First-principles data

- Al2Ga2P2AsSb in C2, (1+1) SL: GFN1-xTB (tight binding) bulk modulus B_0 68 GPa
- MoSTe, freestanding sheet, double layer, interlayer rotation 180°, Te at the S top site: DFT-LDA (remark: doubtful) CBM depth below vacuum 6.05 eV
- TiMoSi2 in P-6m2: DFT (PBE) cell volume per atom 15.0 Å³ per atom
- cadmium chloride, freestanding sheet, parallel bilayer, Cl-on-Cl stacking: LDA (VWN) computed band-gap energy 3.57 eV
- Ga2SbAs in Pmn21, (2+2) SL: PET-OMAD-S (machine-learned potential) cell volume per atom 25.5 Å³ per atom
- BaNi2P2 in I4/mmm: MACE-MPA-0 (machine-learned potential) cell volume per atom 18.7 Å³ per atom
- Pd2Fe2CoPtNi2 in Pmmm, (2+2) SL: DFT (PBEsol) (remark: doubtful: it includes the strain energy of another functional's geometry) ΔH_f -0.05 eV per atom
- Pb4GeCSn2 in P3m1, (1+1) SL: r2SCAN meta-GGA cell volume per atom 31.7 Å³ per atom
- InBN2 in P3m1: DFT (PBE) density 5.976 g/cm³, average nearest-neighbour interatomic distance 1.712 angstrom, cell parameter a 3.075 angstrom, unit cell dimension c 5.214 angstrom, average distance between B and its 4 nearest neighbours 1.757 angstrom
- hcp silver in P63/mmc: DFT (PBE) (remark: doubtful) orientation-averaged ρλ product 8.643 10⁻¹⁶ Ω m², basal-plane ρλ 8.444 10⁻¹⁶ Ω m²
- Zr2TaTiSi4 in Pm, (1+1) SL: AM05 (remark: doubtful: it includes the strain energy of another functional's geometry) ΔH_f -0.87 eV per atom
- Mo2TeSSe2 in R3m, (1+1) SL: PBE+D3(BJ) stiffness matrix element C33 59.47 GPa, stiffness matrix element C44 23.53 GPa, isotropic Poisson ratio (VRH) 0.207
- InGa2N3 in Imm2: GW (G0W0@PBE) computed band-gap energy 1.19 eV
- Ga2SeS, freestanding sheet: DFT-LDA (remark: doubtful) CBM depth below vacuum 3.82 eV
- cobalt dioxide, freestanding sheet, 2L, parallel, top-layer O over bottom-layer Co: LDA+U largest local spin magnetic moment μ_spin 1.075 Bohr magnetons, bilayer E_bind per unit area 0.154 J/m2
- WMoSe2S2 in P3m1, 4 + 4 superlattice: PBE+D3(BJ) conduction-band effective mass 0.63 mₑ
- indium monoselenide, freestanding sheet: PBE+D3 E_vac − E_VBM 6.07 eV
- tantalum diselenide, freestanding sheet, bilayer, 0° twist, Se at the hollow site: SCAN electron work function 5.55 eV
- CeLaTa2Se2 in P4mm: DFT-LDA density of states N(E) averaged over approximately E_F ± 0.4 eV 1.544 states/eV per atom
- MnCoSi in P63/mmc: RPBE (remark: doubtful: it includes the strain energy of another functional's geometry) ΔH_f -0.34 eV per atom
- Y2Te2Se, freestanding sheet, 2L, parallel, top-layer Te over bottom-layer Y: DFT-LDA E_vac − E_VBM 5.86 eV
- HfZrS2TeSe in P3m1, (2+2) SL: optB88-vdW (remark: doubtful: it includes the strain energy of another functional's geometry) ΔH_f -1.46 eV per atom
- gallium(II) sulfide, freestanding sheet, 2L, parallel, top-layer S over bottom-layer Ga: HSE06@PBE computed band-gap energy 2.82 eV
- Cs2PdC2 in P-3m1: r2SCAN meta-GGA (remark: doubtful) hole conductivity effective mass (directional harmonic mean) 0.613 mₑ